Simulation summary

Calculations on Y_Sc in Sc2MnS4 (space group I41/amd) (1/8 substitution) with hybrid DFT (HSE06) (remark: not the ground state; doubtful: it includes the strain energy of another functional's geometry) yield a ΔE_sub of -0.27 eV.
Calculations on Nb_Pt in Sr3CuPtO6 (space group C2/c) (1/4 substitution) with optPBE-vdW (remark: not the ground state; doubtful: it includes the strain energy of another functional's geometry) yield a ΔE_sub of -7.21 eV.
Calculations on Pb_Bi in Ba2SnBiO6 (space group Fm-3m) (1/4 substitution) with DFT-PBEsol yield a ΔE_sub of 0.38 eV.
Calculations on K_Sr (10-fold site) in Sr4OCl6 (space group P63mc) (1/16 substitution) with hybrid DFT (HSE06) yield a ΔE_sub of 4.09 eV.
With r2SCAN+rVV10, we obtain for Cr_Pt in NbSnPtS6 (space group P3m1) (1/4 substitution) (remark: doubtful: the cells may be in different spin or electronic states, so their differences needn't come from the stated change) a ΔE_sub of -0.61 eV.
With hybrid DFT (HSE06), we obtain for Sc_Cd in stannite Cu2CdSiTe4 (1/4 substitution) (remark: doubtful: it includes the strain energy of another functional's geometry) a ΔE_sub of -0.67 eV.
With DFT-PBEsol, we obtain for S_Se (site 7 of 7) in Mg3Zn4Se7 (space group R3m) (1/21 substitution) a ΔE_sub of -0.47 eV.
With PET-OMat-S (machine-learned potential), we obtain for Ag_Pb (site 2 of 3) in Pb6CdTe7 (space group I4/mmm) (1/12 substitution) a ΔE_sub of 1.19 eV.
With DFT (LDA), we obtain for Si_Al in CuAlSTe (space group I212121) (1/8 substitution) (remark: doubtful: it includes the strain energy of another functional's geometry) a ΔE_sub of 2.25 eV.
Calculations on Bi_Se (site 2 of 2) in MoSeTe (space group Imm2) (1/8 substitution) with PET-OMat-S (machine-learned potential) (remark: doubtful: it includes the strain energy of another functional's geometry) yield a ΔE_sub of 1.68 eV.
With N12, we obtain for Zr substituting for Nb in TiTaNbMo6 (space group Fmm2) (1 in 4) (remark: doubtful: it includes the strain energy of another functional's geometry) a ΔE_sub of 0.59 eV.
With DFT-PBEsol, we obtain for Mo_W in Nb5WC3 (space group P3m1) (1/4 substitution) a ΔE_sub of -0.08 eV.